Computed values

According to DFT (LDA), BeCuAuSiSe4 in I-4 (remark: doubtful: it includes the strain energy of another functional's geometry) has an energy of mixing ΔE_mix (reference states: BeCu₂SiSe₄ and BeAu₂SiSe₄, both in space group I4̄2m) of 7.086 meV/atom.